Calculated properties

Within DFT (LDA), Al₂PAs [P4̄m2] is found to have a bulk modulus of 81 GPa.
HfPtSe4 [P2/m] was studied in PBE+D3(BJ), where its bulk modulus equals 39 GPa.
PtCdS₂ [P4/mmm] was studied in DFT-PBE, where its bulk modulus equals 101 GPa.
CaAl₂HfO₆ [P4/mmm] was studied in DFT-PBE, where its bulk modulus equals 197 GPa.
Within PET-OMat-S (machine-learned potential), Ga₅C₃N [P6₃mc] is found to have a bulk modulus of 128 GPa.
Within PET-MAD-S 1.6 (machine-learned potential), In₂GaP₃ [Imm2] is found to have a bulk modulus of 69 GPa.
Within DFT-PBE, SnAlAsSe [P4/mmm] is found to have a bulk modulus of 62 GPa.
Within MACE-MPA-0 (machine-learned potential), pyrochlore Lu₂Zr₂O₇ is found to have a bulk modulus of 166 GPa.